CHCHC* → C₂H₂* + C* step on silicon-terminated C54-TiSi₂(111) by RPBE//rev-vdW-DF2 (remark: not checked against measurements; the surface itself rearranges) => reaction energy (each species adsorbed separately) -0.13 eV